| Crystal | Space group | Theory | Remark | Onset of direct absorption at 1 per μm [eV] | Calculated onset above band gap [eV] | Onset of direct absorption at 10 per μm [eV] | Direct absorption at 589 nm [per μm] | Efficiency of an ideal solar cell 0.5 μm thick by direct absorption [%] |
|---|---|---|---|---|---|---|---|---|
| Mg2NF | I41/amd | r2SCAN shifted to the HSE06 gap | - | 3.72 | 0.12 | 4.68 | 0.00 | 0.5 |
| Cs3GaS3 | C2/m | r2SCAN+rVV10 shifted to the HSE06 gap | - | 4.08 | 0.32 | 4.35 | 0.00 | 0.0 |
| KTl2BiCl6 | R3 | r2SCAN+rVV10 shifted to the HSE06 gap | - | 4.60 | 0.12 | 4.96 | 0.00 | 0.0 |
| LiSiS2 | P2/m | r2SCAN shifted to the HSE06 gap | - | 3.25 | 0.34 | 4.51 | 0.00 | 2.3 |
| α-cristobalite gallium phosphate | - | r2SCAN shifted to the HSE06 gap | - | 7.53 | 0.91 | 8.12 | 0.00 | 0.0 |
| Pm2MnCl8 | C2/m | r2SCAN+U+rVV10 shifted to the HSE06 gap | 4f levels left out | 5.34 | 1.08 | 5.89 | 0.00 | 0.0 |
| Rb2LiIrCl6 | P-3m1 | r2SCAN+rVV10 shifted to the HSE06 gap | - | 3.76 | 0.31 | 5.49 | 0.00 | 0.5 |
| Cs4OF2 | Pbam | r2SCAN+rVV10 shifted to the HSE06 gap | - | 3.56 | 0.31 | 4.08 | 0.00 | 1.1 |
| SrZn2F6 | C2/m | r2SCAN shifted to the HSE06 gap | - | 8.09 | 1.16 | 8.56 | 0.00 | 0.0 |
| Ba3Sc4O9 | R-3 | r2SCAN shifted to the HSE06 gap | - | 5.40 | 0.31 | 5.66 | 0.00 | 0.0 |
| C4H4Ag2O4S | P21/c | r2SCAN+rVV10 shifted to the HSE06 gap | - | 4.28 | 0.43 | 5.11 | 0.00 | 0.0 |
| Cs3Ce2BiTe6 | C2/m | r2SCAN+rVV10 shifted to the HSE06 gap | - | 3.85 | 1.16 | 4.04 | 0.00 | 1.3 |
| lead magnesium niobate | Cm | r2SCAN shifted to the HSE06 gap | - | 4.00 | 0.63 | 4.41 | 0.00 | 0.1 |
| AcGaF6 | R-3m | r2SCAN shifted to the HSE06 gap | - | 9.16 | 0.55 | 9.78 | 0.00 | 0.0 |
| NaVF6 | C2/m | r2SCAN shifted to the HSE06 gap | - | 5.22 | 0.11 | 5.65 | 0.00 | 0.0 |
| C10H13BrO4S | P-1 | r2SCAN+rVV10 shifted to the HSE06 gap | - | 4.79 | 0.09 | 4.83 | 0.00 | 0.0 |
| BaSr2ZrO5 | Immm | r2SCAN shifted to the HSE06 gap | - | 5.02 | 0.46 | 5.50 | 0.00 | 0.0 |
| Rb2HfH6 | Ama2 | r2SCAN shifted to the HSE06 gap | - | 4.30 | 0.25 | 4.55 | 0.00 | 0.0 |
| ReS2O9Cl | P-1 | r2SCAN+rVV10 shifted to the HSE06 gap | - | 4.03 | 0.01 | 4.30 | 0.00 | 0.0 |
| KPd2F5 | Pnma | r2SCAN shifted to the HSE06 gap | - | 2.83 | 0.09 | 3.87 | 0.00 | 6.1 |
| Na2AmF6 | P-1 | r2SCAN shifted to the HSE06 gap | - | 3.23 | 0.00 | 5.09 | 0.00 | 2.4 |
| Na2LiZnCl5 | Cmc21 | r2SCAN shifted to the HSE06 gap | - | 5.74 | 0.10 | 6.54 | 0.00 | 0.0 |
| Gd(SH)3 | P6_3/m | r2SCAN shifted to the HSE06 gap | - | 3.34 | 0.34 | 4.42 | 0.00 | 2.1 |
| Rb3LiCo2Br8 | P-3m1 | r2SCAN+U+rVV10 shifted to the HSE06 gap | - | 4.18 | 0.12 | 4.44 | 0.00 | 0.0 |
| Na3AuO2 | P4_2/mnm | r2SCAN shifted to the HSE06 gap | - | 3.41 | 0.40 | 4.15 | 0.00 | 1.6 |
| Rb3K3CrCl8 | C2/m | r2SCAN+U+rVV10 shifted to the HSE06 gap | - | 5.64 | 2.24 | 6.31 | 0.00 | 0.2 |
| CH4LaNaO7P2 | P2_1/c | r2SCAN+rVV10 shifted to the HSE06 gap | - | 7.21 | 0.15 | 7.41 | 0.00 | 0.0 |
| Na9FeMo6O24 | R-3 | r2SCAN+U shifted to the HSE06 gap | - | 4.30 | 0.26 | 4.90 | 0.00 | 0.0 |
| SrTcF6 | R-3 | r2SCAN shifted to the HSE06 gap | - | 5.95 | 1.61 | 7.04 | 0.00 | 0.0 |
| Mg2CoCl6 | P-31m | r2SCAN+U+rVV10 shifted to the HSE06 gap | - | 4.62 | 0.08 | 5.34 | 0.00 | 0.0 |
| CsRb2CdF5 | Immm | r2SCAN shifted to the HSE06 gap | - | 7.18 | 0.88 | 7.84 | 0.00 | 0.0 |
| Cs2U(PO4)2 | P-3m1 | r2SCAN+U shifted to the HSE06 gap | - | 5.31 | 1.98 | 5.88 | 0.00 | 0.6 |